DFT results

non-spin-polarized r2SCAN+rVV10//rev-vdW-DF2 in VASP run on H abstraction from adsorbed 1,3-CHD by the Pt(111) surface to form cyclo[CH2CHCHCHCHCH]* and H*, chd: 1,3-cyclohexadiene (remark: the same calculation in rev-vdW-DF2 missed its lab check; these minima needn't be the lowest) finished: forward barrier height from the neighbouring reactant-side minimum to the transition state = 0.601 eV, reverse barrier from the local minimum just after the transition state = 0.978 eV